First-principles data

CoH(PF3)4* → Co(PF3)4* + H* on Co/Si-terminated CoSi(100) with 2.6 preadsorbed N(CH3)2 per nm², surface cell area 1.56 nm² / harmonic transition-state theory on RPBE//rev-vdW-DF2 (remark: it may split as it lands; may be too fast, as any rise to the separated fragments isn't counted; the reactant is unbound in this method, so this means little) / base-10 logarithm of the forward reaction rate constant in s⁻¹ at 200 °C -1.1 / base-10 logarithm of the forward reaction rate constant in s⁻¹ at 300 °C 1.3 / base-10 logarithm of the forward reaction rate constant in s⁻¹ at 400 °C 3.1
antipolar orthorhombic (Pbca) ZrO2 with Zn on 3.12% of the cation sites and compensating vacancies on 1.56% of the O sites, clamped to the polar phase's (111) plane at +2% biaxial strain, in its own lowest orientation, one quasi-random Zr31ZnO63 cell / r²SCAN+rVV10 (remark: not checked against measurements) / shortest pseudocubic lattice parameter 5.087 Å / intermediate axis length of the pseudocubic unit cell 5.128 Å / longest pseudocubic lattice constant 5.308 Å